First-principles data

r²SCAN gives monoclinic N6TaTi5 (space group C2/m) an elastic modulus c44 of 220 GPa, an elastic modulus c55 of 218 GPa, an elastic modulus c66 of 190 GPa, an elastic modulus c15 of -43.3 GPa, an elastic modulus c25 of 40.7 GPa and an elastic modulus c35 of -0.7 GPa.
r²SCAN gives orthorhombic IrMgSr (space group Pnma) a ħω_p of 3.03 eV, a √⟨v_F²⟩ of 4.20 ×10⁵ m/s, a ρ_0 × λ of 24.4 ×10⁻¹⁶ Ω m², a ħω_p,min of 2.74 eV, a largest principal plasma frequency of 3.32 eV and a ρλ product along the best axis of 22.2 ×10⁻¹⁶ Ω m².
r²SCAN gives hexagonal Ba2Ga3Si (space group P-6m2) an average net Bader charge per Ba atom of 1.21 e, an average net Bader charge per Ga atom of -0.53 e and an average net Bader charge per Si atom of -0.83 e.
r²SCAN predicts that cubic Ba2O6RuTb (space group Fm-3m) has a DOS effective mass m_d* of the conduction band of 1.5 m0, a N_c at room temperature of 4.6e+19 cm^-3, a separation between the lowest conduction band and the next one of the same spin of 0.51 eV, a m_h of 2.7 m0, a valence band DOS mass of 3.4 m0 and a valence band effective density of states N_v at room temperature of 1.6e+20 cm^-3.
r²SCAN gives triclinic Nb7Ta4 (space group P-1) an average QTAIM atomic volume of Ta of 18.9 Å3 and an average QTAIM atomic volume of Nb of 17.5 Å3.
r2SCAN+U predicts that trigonal Br6KPuTl (space group P-31c) has a ΔE_hull of 41 meV atom⁻¹ and a mass density of 4.46 g cm⁻³.
r²SCAN gives monoclinic Bi2O8Pb3 (space group C2/m) a heat of formation of -1.1 eV/atom.
r2SCAN+U predicts that tetragonal CrGeO6V (space group P42nm) has a magnetic moment of 0.0 Bohr magnetons per atom.
r²SCAN predicts that monoclinic BiNbNiSe3 (space group P21/m) has a ⟨ε_2^inter⟩ (800–2500 nm) of 21.
r2SCAN+rVV10 gives BaHo2Te4 (space group Pnma) (remark: 4f levels left out) a computed band gap of 1.0 eV.
r²SCAN predicts that PtO (space group P42/mmc) has a B/G ratio of 4.65, a longitudinal wave velocity of 4.47 km/s, a transverse speed of sound of 1.83 km/s, a mean sound velocity v_m of 2.07 km/s, a Debye temperature θ_D of 262 K and a minimum lattice thermal conductivity of 0.82 W m⁻¹ K⁻¹.
r2SCAN+U+rVV10 shifted to the HSE06 gap predicts that monoclinic potassium hexachlorotungstate(V) (space group C2/c) has a n_∞ of 2.14, a high-frequency relative permittivity of 4.58, an index of refraction at 589 nm of 2.49, a birefringence Δn at long wavelengths of 0.076, a birefringence value (Δn) at λ = 589 nm of 0.164 and a threshold energy for direct absorption of 1 per micrometer of 1.50 eV.
r2SCAN+rVV10 gives triclinic C4H4BrCu3N6 (space group P-1) an average QTAIM atomic volume of Cu of 16.9 Å3, an average QTAIM atomic volume of C of 8.0 Å3, an average QTAIM atomic volume of N of 12.2 Å3, an average QTAIM atomic volume of H of 5.4 Å3 and an average QTAIM atomic volume of Br of 34.3 Å3.
r2SCAN+rVV10 predicts that monoclinic InNaSTe (space group Cc) has a ΔE_hull of 50 meV atom⁻¹, an atomisation energy per atom of 3.22 eV/atom, a mass density of 4.11 g cm⁻³ and a formation energy per atom including spin-orbit coupling of -0.873 eV/atom.
r2SCAN+U+rVV10 predicts that trigonal Br6CrKSr (space group P-31c) has a DOS effective mass m_d* of the conduction band of 11 m0, a N_c at room temperature of 9.8e+20 cm^-3, a separation between the lowest conduction band and the next one of the same spin of 0.00 eV, a separation between the spin-up and spin-down conduction band minima of 1.54 eV, a m_h of 8.0 m0 and a valence band DOS mass of 13 m0.
r²SCAN predicts that triclinic Np3O12Rb2Rh (space group P-1) has a size of the spin moment per rhodium atom with spin-orbit interaction included of 0.04 μ_B, a size of the spin moment per oxygen atom with spin-orbit interaction included of 0.03 μ_B and a net spin magnetic moment including spin–orbit interaction of 0.90 μB per formula unit.
r²SCAN gives Au2InSn2 (space group P21/m) (remark: metallic, and in good metals electrons carry most of the heat) a B/G ratio of 4.96, a longitudinal wave velocity of 2.78 km/s, a transverse speed of sound of 1.11 km/s, a mean sound velocity v_m of 1.25 km/s, a Debye temperature θ_D of 130 K and a minimum lattice thermal conductivity of 0.34 W m⁻¹ K⁻¹.
r²SCAN predicts that cubic Ag7Mg (space group Fm-3m) (remark: metallic, and in good metals electrons carry most of the heat) has a B/G ratio of 3.55, a longitudinal wave velocity of 3.75 km/s, a transverse speed of sound of 1.70 km/s, a mean sound velocity v_m of 1.92 km/s, a Debye temperature θ_D of 220 K and a minimum lattice thermal conductivity of 0.59 W m⁻¹ K⁻¹.
r²SCAN gives tetragonal CuIn4Ni (space group P4/mmm) a NN Ni–In separation of 2.67 Å and a NN Cu–In separation of 2.72 Å.
r2SCAN + SOC gives trigonal NbO6TaZn (space group P-31c) a magnitude of the valence-band spin splitting of 0.00 meV, a spin-splitting coefficient α_VB of 0.00 eV Å, a conduction-band spin splitting Δ_c of 0.00 meV and a SOC-induced spin-splitting parameter α (conduction band) of 0.00 eV Å.
r2SCAN+U+rVV10 shifted to the HSE06 gap predicts that trigonal Cl6CrNaPb (space group P-31c) has a n_∞ of 1.91, a high-frequency relative permittivity of 3.67, an index of refraction at 589 nm of 1.97, a birefringence Δn at long wavelengths of 0.066, a birefringence value (Δn) at λ = 589 nm of 0.074 and an Abbe number of 20.
r2SCAN+rVV10 predicts that orthorhombic Cs2S2TeTi (space group Cmcm) has a ΔE(VB1–VB2) of 0.22 eV.
r2SCAN+rVV10 gives La2SnI8 (space group C2/m) an in-plane electron mass of 1.9 m0, a DOS effective mass m_d* of the conduction band of 1.7 m0, a N_c at room temperature of 5.6e+19 cm^-3, a CB1–CB2 separation of 0.03 eV, a m_h of 1.6 m0 and an in-plane hole effective mass m*_h,∥ of 1.1 m0.
r²SCAN gives orthorhombic Au3CuSr4 (space group Pmm2) an elastic modulus c11 of 56.7 GPa, an elastic modulus c12 of 31.3 GPa, an elastic modulus c13 of 26.6 GPa, an elastic modulus c22 of 64.6 GPa, an elastic modulus c23 of 28.9 GPa and an elastic modulus c33 of 57.8 GPa.